{"formula": "magnesium metaphosphate (MgP2O6)", "sg": "C2/c, No. 15", "xc": "r²SCAN", "m*_h,∥c [m_0]": 1.4, "hole effective mass along b [m_0]": 4.1}
{"formula": "Sr2EuFeO5", "sg": "Fmmm", "xc": "r²SCAN+U", "hole effective mass along [100] [m_0]": 2.2, "m*_h,∥c [m_0]": 3.0, "hole effective mass along b [m_0]": 3.4}